* LaCoAl5 (space group P4/mmm): N12-SX calculated band gap 0.00 eV
* Sr2CuInO3S (space group P4/nmm), +1.6% biaxial strain in the (001) plane, other dimensions held: r2SCAN meta-GGA lowest ω_opt(Γ) (< 0 if imaginary) -57.97 cm-1
* ZrRh2Ag (space group P4/mmm): DFT (PBEsol) elastic constant C13 166.9 GPa, elastic constant C33 282.9 GPa, elastic constant C44 116.6 GPa, isotropic Poisson ratio (VRH) 0.305, longitudinal acoustic velocity (polycrystalline average) 5.440 km/s, transverse wave speed c_T in a polycrystalline solid 2.880 km/s
* CdZn3Se2STe (space group Cm): DFT (PBEsol) lowest ω_opt(Γ) (< 0 if imaginary) 51.58 cm-1
* La4Pt4MgCd (space group C2/m): DFT (PBEsol) near-Fermi-level density of states (DOS, window half-width ≈ 0.4 eV) 0.673 states/eV per atom, Hill-averaged shear modulus G_H 29.88 GPa, Young's modulus E in the Hill approximation 80.90 GPa, max. Γ phonon freq. (computed cell) 285.9 cm-1, formation energy referenced to the Immm phases of La2Pt2Mg and La2Pt2Cd -3.662 meV atom⁻¹, isotropic Poisson ratio (VRH) 0.354
* InAl2GaN2Sb2 (space group Pm): r2SCAN meta-GGA near-Fermi-level density of states (DOS, window half-width ≈ 0.2 eV) 0.145 states/eV per atom
* ordered Mg0.75Zn0.25O (space group C2/m), -1.5% biaxial strain in the (100) plane: DFT (PBEsol) lowest ω_opt(Γ) (< 0 if imaginary) 158.9 cm-1, mean phonon thermal conductivity κ_ph at a temperature of 300 K 16.52 W m-1 K-1, isotropic average of the lattice thermal conductivity tensor at 300 K in the absence of isotopic disorder 17.31 W m-1 K-1
* AlTiZnGa (space group Pmmm): DFT (PBEsol) (remark: without LO-TO splitting) highest phonon wavenumber at q = 0 (without LO–TO splitting) 343 cm-1